Computed values

With PBEsol on rescaled r2SCAN geometries, we obtain for cleavage on the (11-20) plane of Re (space group P63/mmc) (interlayer spacing 1.38 Å at the cleavage plane) (remark: not checked against measurements; in r2SCAN the structure is unstable, or nearly so, even before it's strained) a relaxed work of separation (both faces together, in the 1×1 cell) of 7.03 J/m², a rigid work of separation (both faces together, unrelaxed) of 8.04 J/m² and a peak traction (in rigid separation, estimated at r2SCAN's peak opening) of 46.6 GPa.
Calculations on the reaction CHCCCHCCO* → CHCCCHC* + CO* on Ir(100) with optB88-vdW//rev-vdW-DF2 (remark: not checked against measurements) yield a reaction energy (each species adsorbed separately) of -0.41 eV.
With DD-r2SCAN, we obtain for migration of the W interstitial in alpha-BeO (path: the lowest for long-range travel within one plane, charge +2) (remark: a rival form or path lies close; the supercell may bias an open shell's anisotropy; not checked against measurements) a lowest principal value of the saddle's elastic dipole less the ground state's orientation average (positive if it expands the crystal) of -8.1 eV, a middle principal value of the saddle's elastic dipole less the ground state's orientation average (positive if it expands the crystal) of 2.2 eV and a highest principal value of the saddle's elastic dipole less the ground state's orientation average (positive if it expands the crystal) of 17.0 eV.
Calculations on substitutional Pt on the Al site (PtAl) in α-Al2O3 (space group R-3c) (spin state with total moment 1 μB for defect charge 0 and 2 μB for defect charge -1) with HISS (remark: such barriers missed their lab check, and real ones can be far lower) yield a classical capture barrier from the configuration-coordinate curves (electron capture at charge 0) of 0.70 eV, a Marcus capture barrier (electron capture at charge 0) of 0.74 eV and a Marcus capture barrier (hole capture at charge -1) of 1.69 eV.